DFT results

The reaction Sn* + 4 F* + 2 Htfac(g) → Sn vacancy + SnF2(tfac)2(g) + 2 HF(g) (tfac = trifluoroacetylacetonate) at a top Sn atom (originally bonded to 6 F) on SnF4(001) (1.65 nm² cell) was studied in HSE06-D3(BJ)//r2SCAN+rVV10 (remark: r2SCAN+rVV10 missed its lab check on which materials etch), where its net reaction energy per atom removed equals 3.25 eV.
Within HSE06, the complex formed by an In atom occupying a Hf lattice site and a N atom occupying an O lattice site (In_Hf–N_O) in monoclinic hafnia (charge +1, spin 1/2, on the O site with 3 Hf at a mean 2.08 Å, about C1 symmetry, nucleus: O with 3 Hf at 2.07 to 2.16 Å, 2.59 Å from the atom with the most spin) is found to have an oxygen-17 hyperfine interaction tensor eigenvalue closest to zero of -0.87 MHz, a ¹⁷O principal hyperfine coupling constant (middle by magnitude) of -1.28 MHz, a largest-magnitude principal value of the ¹⁷O hyperfine tensor of -17.6 MHz and a core-polarization contribution to the ¹⁷O isotropic hyperfine coupling constant of 4.44 MHz.
Within PBEsol on HSE06 geometries, Al on Zr's site next to Sc on Hf's site in HfZrO4 [Pc] (polar orthorhombic phase, Hf and Zr in alternate (001) planes, charge -1, spin 1/2, about C1 symmetry, nucleus: O with 2 Zr at 2.01 to 2.26 Å and 1 Hf at 2.13 Å, 2.63 Å from the atom with the most spin) (remark: this charge is never the stable one) is found to have a ¹⁷O Fermi contact term of -8.51 MHz, an anisotropic ¹⁷O hyperfine coupling constant b (A∥ = a + 2b) of -15.8 MHz, a ¹⁷O nuclear quadrupole coupling e²Qq/h of 1.68 MHz and a net unpaired spin inside the atomic Voronoi polyhedron of 0.099 electrons.
Within r2SCAN+rVV10, the reaction La-O + H2S → La-SH + H-O of one molecule with one La-O bond in a-La2Si2O7 (at one 2.41 Å bond chosen for a low-lying TS, where the attacked La has 7 O neighbors and the leaving O has 1 Si and 2 La, at 97° and 121° to the bond) (remark: this method missed its lab check on reaction energies; a learned potential made the glass; other bonds change too; the search is unsure in glasses with a metal; the attacked bond doesn't fully break) is found to have a G(products) − G(reactants) at 25 °C with each gas at 1 bar of -0.14 eV, a G(products) − G(reactants) at 400 °C with each gas at 1 bar of 0.49 eV and a G(products) − G(reactants) at 900 °C with each gas at 1 bar of 1.28 eV.
One impact of a neutral 15 eV Ar atom on bare (100)-oriented TiN surface (normal incidence, aim offset 0.1 Å from the highest Ti atom, miss distances 0.10 Å from Ti at 0.2 Å depth and 0.10 Å from N at 2.2 Å depth, slab 0 K, depth below the host's highest atom, negative above) was studied in r2SCAN molecular dynamics (remark: one trajectory, not a mean), where its kinetic energy of the substrate at t = 194.4 fs equals 3.88 eV.
Within r2SCAN-D4//ωB97X-D3(BJ), the gas-phase protolysis Sn(CH3)2F2 + HF → Sn(CH3)F3 + CH4 is found to have a ΔH of reaction at 298 K of -70.3 kJ mol⁻¹.
Interstitial O (O_i) diffusion in cubic ZrC (zirconium monocarbide) [Fm-3m, cubic] (in its equilibrium configuration O kicks out a host C atom and occupies its site) was studied in RPBE on rescaled r2SCAN geometries (remark: not checked against measurements; reaching this path from the most stable site may cost more), where its 3D migration energy barrier E_m without zero-point correction equals 2.19 eV and its energy barrier to diffusion in 3D with zero-point vibrational energy from r2SCAN equals 2.22 eV.
Within r2SCAN+rVV10, a Cl atom (bonded to Al; accepting an H bond from O; one of 3 alike) of intact adsorbed AlCl3 on OH/NH-terminated β-Si3N4(0001) with 6.0 OH nm⁻² and 6.0 NH nm⁻² (at a coverage of 0.67/nm²) (remark: the surface is metastable, as it has a lower form; a bond of the surface opens) is found to have a Cl-Al bond distance of 2.15 Å, a H-bond distance as acceptor, measured to the H on the donor O of 2.28 Å and a height relative to the topmost heavy atom of the surface before adsorption of 2.2 Å.